Within DFT-PBEsol, the (001) surface of PtBiSb (P213) (9.9 Å film) is found to have a work function φ of 4.44 eV.

Within WC, ordered Cs$_{1.5}$Rb$_{0.5}$PdH$_4$ (P$\bar{4}$) is found to have a CBM effective mass of 1.19 m_0.